First-principles data

CrB-type VB by r²SCAN => resistivity at 300 K of a square wire 8 nm wide in r2SCAN 22.2 μΩ cm